First-principles data

Within HSE06 with spin-orbit coupling, β-tellurium monoiodide is found to have a signed inversion gap at the HSE06 level (positive if normal, negative if inverted) of 1.22 eV, a HSE06+SOC band gap of 1.02 eV and a topological bandgap Eg,topo (HSE06) of 0.00 eV.
Ag2O (silver oxide) (space group Fm-3m, #225) was studied in HSE06 with spin-orbit coupling, where its signed inversion gap at the HSE06 level (positive if normal, negative if inverted) equals -1.77 eV.
cubic perovskite CsHgCl3 was studied in HSE06 with spin-orbit coupling, where its signed inversion gap at the HSE06 level (positive if normal, negative if inverted) equals 1.95 eV, its HSE06+SOC band gap equals 0.45 eV and its topological bandgap Eg,topo (HSE06) equals 0.00 eV.
Within HSE06 with spin-orbit coupling, RhPoBr (space group C2/m, #12) is found to have a signed inversion gap at the HSE06 level (positive if normal, negative if inverted) of 1.50 eV, a HSE06+SOC band gap of 1.00 eV and a topological bandgap Eg,topo (HSE06) of 0.00 eV.
Sb4Te3 (space group R-3m, #166) was studied in HSE06 with spin-orbit coupling, where its signed inversion gap at the HSE06 level (positive if normal, negative if inverted) equals -1.12 eV and its topological bandgap Eg,topo (HSE06) equals 0.00 eV.
inverse perovskite Ba3PbO (space group Pm-3m, #221) was studied in HSE06 with spin-orbit coupling, where its signed inversion gap at the HSE06 level (positive if normal, negative if inverted) equals -0.82 eV and its HSE06+SOC band gap equals 0.00 eV.
AuSbO3 (space group C2/m, #12) was studied in HSE06 with spin-orbit coupling, where its signed inversion gap at the HSE06 level (positive if normal, negative if inverted) equals 0.50 eV, its HSE06+SOC band gap equals 0.50 eV and its topological bandgap Eg,topo (HSE06) equals 0.00 eV.
SnTe (space group Pnma) was studied in HSE06 with spin-orbit coupling, where its signed inversion gap at the HSE06 level (positive if normal, negative if inverted) equals 0.95 eV, its HSE06+SOC band gap equals 0.18 eV and its topological bandgap Eg,topo (HSE06) equals 0.00 eV.
Ca2LaGeN (space group P4/mmm) was studied in HSE06 with spin-orbit coupling, where its signed inversion gap at the HSE06 level (positive if normal, negative if inverted) equals -0.92 eV, its HSE06+SOC band gap equals 0.00 eV and its topological bandgap Eg,topo (HSE06) equals 0.00 eV.
Within HSE06 with spin-orbit coupling, Y2SiI2 (space group R-3m) is found to have a signed inversion gap at the HSE06 level (positive if normal, negative if inverted) of 0.87 eV, a HSE06+SOC band gap of 0.34 eV and a topological bandgap Eg,topo (HSE06) of 0.00 eV.
WI6 (tungsten hexaiodide) (space group P-31m, #162) was studied in HSE06 with spin-orbit coupling, where its signed inversion gap at the HSE06 level (positive if normal, negative if inverted) equals -0.37 eV, its HSE06+SOC band gap equals 0.00 eV and its topological bandgap Eg,topo (HSE06) equals 0.00 eV.
InSeF (space group C2/m, #12) was studied in HSE06 with spin-orbit coupling, where its signed inversion gap at the HSE06 level (positive if normal, negative if inverted) equals 2.19 eV, its HSE06+SOC band gap equals 1.85 eV and its topological bandgap Eg,topo (HSE06) equals 0.00 eV.
Within HSE06 with spin-orbit coupling, tetradymite-type Sb2Te2Se is found to have a signed inversion gap at the HSE06 level (positive if normal, negative if inverted) of -0.19 eV, a HSE06+SOC band gap of 0.19 eV and a topological bandgap Eg,topo (HSE06) of 0.19 eV.
Within HSE06 with spin-orbit coupling, rock-salt tin selenide is found to have a signed inversion gap at the HSE06 level (positive if normal, negative if inverted) of -0.56 eV, a HSE06+SOC band gap of 0.20 eV and a topological bandgap Eg,topo (HSE06) of 0.00 eV.
ThCuAsO (space group P4/nmm, #129) was studied in HSE06 with spin-orbit coupling, where its signed inversion gap at the HSE06 level (positive if normal, negative if inverted) equals -0.04 eV, its HSE06+SOC band gap equals 0.00 eV and its topological bandgap Eg,topo (HSE06) equals 0.00 eV.